First-principles data

Task: estimate the r2SCAN meta-GGA result for Cs1 Na1 P2 Zn2 (P-3m1).
Answer: electron density-of-states effective mass 1.1 m_e, effective DOS Nc (T = 300 K) 2.9e+19 per cm³, energy separation to the next conduction band 1.20 eV, hole effective mass mh* 0.47 m_e, density of states effective mass of holes 1.3 m_e and Nv at 300 K 3.8e+19 per cm³

Q: What does r2SCAN meta-GGA give for F3 Gd2 N1 (Ibam)?
A: The electron density-of-states effective mass is 0.81 m_e, the effective DOS Nc (T = 300 K) is 1.8e+19 per cm³, the E(next same-spin CB) − E(lowest CB) is 0.48 eV, the hole effective mass mh* is 2.2 m_e, the density of states effective mass of holes is 6.3 m_e and the Nv at 300 K is 3.9e+20 per cm³.

Q: What does r2SCAN meta-GGA give for MgSe2 (Pnnm)?
A: The electron density-of-states effective mass is 0.85 m_e, the effective DOS Nc (T = 300 K) is 2e+19 per cm³, the energy separation to the next conduction band is 0.31 eV, the hole effective mass mh* is 0.79 m_e, the density of states effective mass of holes is 1.9 m_e and the Nv at 300 K is 6.5e+19 per cm³.

Task: estimate the r²SCAN+rVV10 result for Gd2PbAt2 (P-3m1).
Answer: electron density-of-states effective mass 1.2 m_e, effective DOS Nc (T = 300 K) 3.4e+19 per cm³, E(next same-spin CB) − E(lowest CB) 0.84 eV, hole effective mass mh* 0.86 m_e, density of states effective mass of holes 1.8 m_e and Nv at 300 K 5.9e+19 per cm³